According to GGA-PBE, OSZn2 [#115] (remark: doubtful: the cell and its end members may not have kept one structure) has a formation energy referenced to the F-43m phases of ZnS and ZnO of 95.53 meV/atom.